- CrCo$_{5}$ [#123]: DFT-PBEsol E$_{form}$ 0.05 eV atom⁻¹